Computed values

Crystal; Case; Functional; Remark; Charge state of lowest formation energy over the whole Si band gap [e]
SiO₂/Si(001) interface (model 3); Si dangling bond (backed by three Si, a centre of the Pb family) with added F near the interface, 0.9 Å into the Si from interface 1; HISS; "one site in one model; shallow levels aren't counted; a lower structure may be missing"; 0.00